Calculated properties

Task: estimate the r2SCAN+rVV10 result for CoCp(CO)2 adsorbed on bare NiAl(110) (coverage 1.08 per nm², intact).
Answer: net Bader charge of the adsorbate -0.77 e and ΔΦ_ads -0.68 eV

Q: What does r2SCAN+rVV10 give for dicobalt hexacarbonyl tert-butylacetylene adsorbed on amorphous SiO2 with 4.1 OH per nm² (coverage 0.69 per nm², intact) (remark: one small patch, and a learned potential made the glass; the surface is metastable, as it has a lower form)?
A: The net Bader charge of the adsorbate is 0.02 e and the ΔE_vac on adsorption is 0.19 eV.

Q: What does rev-vdW-DF2 give for Al(C2H5) adsorbed on the Al-terminated RuAl(100) surface?
A: The net Bader charge of the adsorbate is -0.56 e, the ΔΦ (after minus before adsorption) at one adsorbate per 1.07 nm² is 0.29 eV and the highest-frequency harmonic mode of the adsorbate is 2983 1/cm.

Q: What does rev-vdW-DF2 give for CCCHO_ads on molybdenum (110)?
A: The net Bader charge of the adsorbate is -1.84 e, the ΔΦ (after minus before adsorption) at one adsorbate per 1.12 nm² is -0.05 eV and the highest-frequency harmonic mode of the adsorbate is 3032 1/cm.

Q: What does rev-vdW-DF2 give for Ta(HN(CH3)2)(N(CH3)2)3(NH) adsorbed on N-terminated ε-TaN(10-11)?
A: The net Bader charge of the adsorbate is -0.30 e, the ΔΦ (after minus before adsorption) at one adsorbate per 1.96 nm² is -0.90 eV and the highest-frequency harmonic mode of the adsorbate is 3249 1/cm.

Q: What does rev-vdW-DF2 give for B2 on the silicon-terminated IrSi(011) surface, Miller index referred to axes b < a < c?
A: The net Bader charge of the adsorbate is 0.05 e, the ΔΦ (after minus before adsorption) at one adsorbate per 1.57 nm² is -0.06 eV and the highest-frequency harmonic mode of the adsorbate is 884 1/cm.

Task: estimate the rev-vdW-DF2 result for atomic B adsorbed on Ru(10-11).
Answer: net Bader charge of the adsorbate -0.14 e, ΔΦ (after minus before adsorption) at one adsorbate per 0.93 nm² 0.09 eV and highest-frequency harmonic mode of the adsorbate 564 1/cm

Task: estimate the rev-vdW-DF2 result for CCHCHCCCHC_ads on iridium (211).
Answer: net Bader charge of the adsorbate -0.80 e, ΔΦ (after minus before adsorption) at one adsorbate per 1.09 nm² -0.83 eV and highest-frequency harmonic mode of the adsorbate 3101 1/cm

Q: What does rev-vdW-DF2 give for C* on Rh(111) with 4.0 pre-adsorbed CO* per nm² (1.01 nm² cell)?
A: The net Bader charge of the adsorbate is -0.37 e, the work-function difference between the surface with and without the adsorbate is 0.02 eV and the highest-frequency harmonic mode of the adsorbate is 560 1/cm.

Task: estimate the r2SCAN+rVV10 result for SiF4 on clean monoclinic HfO2(-111) (coverage 0.76 per nm², intact) (remark: at best metastable, as a reacted form is lower in r2SCAN+rVV10).
Answer: net Bader charge of the adsorbate -0.04 e and ΔE_vac on adsorption 0.61 eV

Task: estimate the r2SCAN+rVV10 result for 1,2,4-triazole adsorbed on hydroxylated α-Al2O3(0001), with 15.3 bridging OH per nm² (coverage 0.73 per nm², intact).
Answer: net Bader charge of the adsorbate -0.02 e and ΔE_vac on adsorption 0.57 eV

Task: estimate the rev-vdW-DF2 result for CH2NH2 adsorbed on the Al-terminated Al3Ti(110) surface.
Answer: net Bader charge of the adsorbate -0.80 e, ΔΦ (after minus before adsorption) at one adsorbate per 1.4 nm² -0.48 eV and highest-frequency harmonic mode of the adsorbate 3363 1/cm

Task: estimate the rev-vdW-DF2 result for SiClI2 on a tetragonal MoSi2(110) surface terminated by both Mo and Si atoms.
Answer: net Bader charge of the adsorbate -0.49 e, ΔΦ (after minus before adsorption) at one adsorbate per 1.25 nm² 0.39 eV and highest-frequency harmonic mode of the adsorbate 497 1/cm

Task: estimate the rev-vdW-DF2 result for star-C4 adsorbed on Si-terminated PtSi(011) (axes b < a < c) (star-C4: three bare carbon atoms around a fourth) (remark: the surface itself rearranges).
Answer: net Bader charge of the adsorbate -3.26 e, ΔΦ (after minus before adsorption) at one adsorbate per 1.58 nm² -0.08 eV and highest-frequency harmonic mode of the adsorbate 1175 1/cm

Q: What does r2SCAN+rVV10 give for N2 on hydroxylated monoclinic ZrO2(-111) with 4.5 bridging OH per nm² (coverage 0.75 per nm², intact)?
A: The net Bader charge of the adsorbate is -0.01 e and the ΔE_vac on adsorption is -0.07 eV.

Q: What does rev-vdW-DF2 give for SiHN(C(CH3)(NCH(CH3)2))(CH(CH3)2)/Cu(111)?
A: The net Bader charge of the adsorbate is 0.17 e, the ΔΦ (after minus before adsorption) at one adsorbate per 1.41 nm² is -1.39 eV and the highest-frequency harmonic mode of the adsorbate is 3137 1/cm.